DFT results

The recoil ejection of TiCl from the surface of (100) surface of TiN, initially bare, where 2.8 N per nm² are each replaced by 3 Cl (10.74 eV outward normal kick, whole TiCl moiety with shared ligands, anchored by 1 Ti-N, 3 Ti-Cl and 1 Cl-Ti bonds, Ti 0.48 Å below the highest atom, 0.71 nm² cell, 0 K, 1 trajectory) was studied in r2SCAN molecular dynamics, where its force on TiCl at 10.28 fs (positive back toward the surface) equals 2.75 eV/Å, its force on TiCl at 21.52 fs (positive back toward the surface) equals 1.50 eV/Å, its force on TiCl at 32.94 fs (positive back toward the surface) equals 1.69 eV/Å, its force on TiCl at 46.29 fs (positive back toward the surface) equals 2.18 eV/Å, its force on TiCl at 59.53 fs (positive back toward the surface) equals 2.20 eV/Å and its force on TiCl at 74.53 fs (positive back toward the surface) equals 2.35 eV/Å.